First-principles data

compound; system; functional; remark; transition-state energy (relative to the separated reactants) [eV]
amorphous HfO2 with 6.7 OH per nm²; "reaction [C3H7O]* + Hf(NMe2)4 → NMe2* + [C3H7O]Hf(NMe2)3 (Hf(NMe2)4 = tetrakis(dimethylamido)hafnium) at a full inhibitor layer of isopropanol (bound by iPrOH + OH* → C3H7O* + H2O; 5.0 per nm²), 1.19 nm² cell"; HSE06-D3(BJ)//r²SCAN+rVV10; "not checked against measurements; from a constrained structure, not a true saddle; one patch of a glass that a learned potential made; the top may be a constrained point on the way into the layer"; 1.94